DFT results

SnSi3 (space group #51), -2% uniaxial strain along [001]; PET-OMat-S (machine-learned potential); volume: 23.6 Å³ per atom